Calculated properties

Ba3SnTi2O9 in P4/mmm, -0.5% biaxial strain in the (100) plane
functional: r²SCAN+D3(BJ)-ATM
calculated band gap: 2.23 eV

lithium scandium niobium nitride Li4ScNbN4 in P2/m, at the lattice parameters of Li4YNbN4
functional: HSE03
calculated band gap: 1.71 eV

In2Al2S3Se in Pm, +1.5% equibiaxial strain in (010)
functional: PBEsol
volume: 22.7 Å³/atom

potassium tin sulfide K4SnS4 in P-43m
functional: PET-MAD-S 1.6 (machine-learned potential)
longitudinal speed of sound in a polycrystal: 3.769 km/s
transverse speed of sound in a polycrystal: 2.140 km/s
elastic Debye temperature: 227.0 K

zinc scandium oxide Zn2Sc2O5 in P6_3/mmc, -2.25% equibiaxial strain in (11-20)
functional: rigid-ion Morse (force field)
volume: 12.1 Å³/atom

ordered Ta0.25Nb0.75C in P-6m2, +2.4% equibiaxial strain in (0001)
functional: optB86b-vdW
density of states within about 0.2 eV of the Fermi level: 0.497 states/eV per atom

CaLiAs in P-62m
functional: PET-OMAD-S (machine-learned potential)
remark: without LO-TO splitting
highest zone-center phonon frequency: 379 cm-1

LaTiSbO6 in P312
functional: SevenNet-l3i5 (machine-learned potential)
volume: 13.9 Å³/atom